Pt₂ScSi [Cmcm] / GGA-PBEsol / heat of formation -1.19 eV/atom
Ru₂ScAs₂ [Fmmm] / rev-vdW-DF2 / density of states within about 0.4 eV of the Fermi energy 0.461 states/eV per atom